{"compound": "δ-tungsten carbide", "system": "+1.5% isotropic strain within the (112̄0) plane", "lab value": "unstrained WC (P-6m2): band gap = 0 eV (a metal, no gap)", "method": "HSE06", "calculated bandgap energy [eV]": 0.00}
{"compound": "tetragonal Co2 Fe2 Mn1 Pd1", "space_group": "#99", "method": "r2SCAN", "density of states N(E) averaged over approximately EF ± 0.2 eV [states/eV per atom]": 0.481, "spin polarization near EF [%]": -45.58, "GH [GPa]": 84.32, "polycrystalline Young's modulus (Hill) [GPa]": 217.5, "elastic stiffness constant C11 [GPa]": 243.9, "elastic stiffness constant C12 [GPa]": 131.4}
{"compound": "orthorhombic carbon monoxide", "space_group": "#62", "method": "PBEsol+D3(BJ)", "hole effective mass (harmonic mean over directions) [m0]": 5.494}
{"compound": "rhombohedral Mg4 Se2 Sn1 Te3", "space_group": "#160", "method": "r2SCAN", "remark": "doubtful: the gap is so narrow that the bands may be inverted", "me* [m0]": 0.24}